Calculated properties

We ran DFT (r2SCAN) on Hf5In4Al (space group P4/mmm, No. 123) and found that its electrons per atom (filled shells, Al 3p) is 2.2 and its band centre from the Fermi level (filled shells, Al 3p) is -2.98 eV.

When Rb5Te2I2 (space group Cmce, No. 64) is calculated with r²SCAN+rVV10, the electrons per atom (filled shells, Rb 4p) is 6.0, the band centre from the valence band top (filled shells, Rb 4p) is -11.58 eV, the electrons per atom (filled shells, Te 5s) is 1.9, the band centre from the valence band top (filled shells, Te 5s) is -9.63 eV, the electrons per atom (filled shells, Te 5p) is 5.1 and the band centre from the valence band top (filled shells, Te 5p) is -1.18 eV.

We ran DFT (r2SCAN) on LaRhSe3 (space group Pnma) and found that its electrons per atom (filled shells, La 5d) is 1.8, its electrons per atom (filled shells, La 4f) is 0.2, its band centre from the valence band top (filled shells, La 4f) is -2.21 eV, its electrons per atom (filled shells, Rh 4d) is 8.0, its band centre from the valence band top (filled shells, Rh 4d) is -2.79 eV and its electrons per atom (filled shells, Se 4p) is 4.4.

When La3PdPt2Sn3 (space group P-62m) is calculated with DFT (r2SCAN), the electrons per atom (filled shells, Pt 5d) is 9.0, the band centre from the Fermi level (filled shells, Pt 5d) is -3.56 eV, the electrons per atom (filled shells, Sn 5s) is 1.4, the band centre from the Fermi level (filled shells, Sn 5s) is -7.69 eV, the electrons per atom (filled shells, Sn 5p) is 2.7 and the band centre from the Fermi level (filled shells, Sn 5p) is -2.86 eV.

When C3H9B3Cl9N3Si3 (space group R3c, No. 161) is calculated with r²SCAN+rVV10, the electrons per atom (filled shells, N 2p) is 4.2, the band centre from the valence band top (filled shells, N 2p) is -3.44 eV, the electrons per atom (filled shells, H 1s) is 0.7, the band centre from the valence band top (filled shells, H 1s) is -5.45 eV, the electrons per atom (filled shells, Cl 3p) is 5.4 and the band centre from the valence band top (filled shells, Cl 3p) is -2.34 eV.

We ran DFT (r2SCAN) on Co2S3 (space group R-3) and found that its electrons per atom (filled shells, Co 3d) is 7.6, its band centre from the Fermi level (filled shells, Co 3d) is -2.18 eV, its electrons per atom (filled shells, S 3p) is 4.5 and its band centre from the Fermi level (filled shells, S 3p) is -4.05 eV.

We ran r²SCAN+U on Sr2CoPoO6 (space group P21/c) and found that its electrons per atom (filled shells, Co 3d) is 7.1, its band centre from the valence band top (filled shells, Co 3d) is -2.74 eV, its electrons per atom (filled shells, Po 6p) is 1.3, its band centre from the valence band top (filled shells, Po 6p) is -5.34 eV, its electrons per atom (filled shells, O 2p) is 5.1 and its band centre from the valence band top (filled shells, O 2p) is -2.50 eV.

When Y3RuGe3 (space group C2/m) is calculated with DFT (r2SCAN), the electrons per atom (filled shells, Y 4d) is 2.1, the band centre from the Fermi level (filled shells, Y 4d) is -2.08 eV, the electrons per atom (filled shells, Ru 4d) is 7.5, the band centre from the Fermi level (filled shells, Ru 4d) is -2.21 eV, the electrons per atom (filled shells, Ge 4s) is 1.3 and the band centre from the Fermi level (filled shells, Ge 4s) is -8.78 eV.

We ran DFT (r2SCAN) on Tl3V5O14 (space group P31m, No. 157) and found that its electrons per atom (filled shells, O 2p) is 4.7 and its band centre from the valence band top (filled shells, O 2p) is -2.55 eV.

We ran r²SCAN+U on β-CrAsO4 and found that its electrons per atom (filled shells, Cr 3d) is 4.0, its band centre from the valence band top (filled shells, Cr 3d) is -2.38 eV, its electrons per atom (filled shells, As 4s) is 0.5, its band centre from the valence band top (filled shells, As 4s) is -9.56 eV, its electrons per atom (filled shells, As 4p) is 1.2 and its band centre from the valence band top (filled shells, As 4p) is -5.72 eV.

When EuCo2Al9 (space group P6/mmm) is calculated with DFT (r2SCAN), the electrons per atom (filled shells, Eu 5d) is 1.5, the band centre from the Fermi level (filled shells, Eu 5d) is -2.84 eV, the electrons per atom (filled shells, Eu 4f) is 6.9, the band centre from the Fermi level (filled shells, Eu 4f) is -0.42 eV, the electrons per atom (filled shells, Co 3d) is 8.1 and the band centre from the Fermi level (filled shells, Co 3d) is -2.17 eV.

When Li4Ca3Mn2N6 (space group C2/m) is calculated with DFT (r2SCAN), the electrons per atom (filled shells, Mn 3d) is 5.3, the band centre from the valence band top (filled shells, Mn 3d) is -3.41 eV, the electrons per atom (filled shells, N 2p) is 4.5 and the band centre from the valence band top (filled shells, N 2p) is -3.68 eV.

When SrYAu (space group P4/nmm) is calculated with DFT (r2SCAN), the electrons per atom (filled shells, Y 4d) is 2.3, the band centre from the Fermi level (filled shells, Y 4d) is -1.69 eV, the electrons per atom (filled shells, Au 5d) is 9.6 and the band centre from the Fermi level (filled shells, Au 5d) is -4.95 eV.

When K3Sc(PO4)2 (space group P-3, No. 147) is calculated with DFT (r2SCAN), the electrons per atom (filled shells, K 3p) is 6.0, the band centre from the valence band top (filled shells, K 3p) is -11.33 eV, the electrons per atom (filled shells, Sc 3d) is 1.2, the band centre from the valence band top (filled shells, Sc 3d) is -3.53 eV, the electrons per atom (filled shells, P 3p) is 1.1 and the band centre from the valence band top (filled shells, P 3p) is -4.72 eV.

We ran DFT (r2SCAN) on Ca2ScAlO (space group P4/mmm) and found that its electrons per atom (filled shells, Sc 3d) is 1.7, its band centre from the Fermi level (filled shells, Sc 3d) is -1.93 eV, its electrons per atom (filled shells, Al 3p) is 3.4, its band centre from the Fermi level (filled shells, Al 3p) is -1.27 eV, its electrons per atom (filled shells, O 2p) is 5.2 and its band centre from the Fermi level (filled shells, O 2p) is -5.64 eV.

When HgIr(PO4)2 (space group C2/m, No. 12) is calculated with DFT (r2SCAN), the electrons per atom (filled shells, Hg 5d) is 9.8, the band centre from the Fermi level (filled shells, Hg 5d) is -6.16 eV, the electrons per atom (filled shells, Ir 5d) is 6.7, the band centre from the Fermi level (filled shells, Ir 5d) is -3.34 eV, the electrons per atom (filled shells, P 3p) is 1.0 and the band centre from the Fermi level (filled shells, P 3p) is -6.80 eV.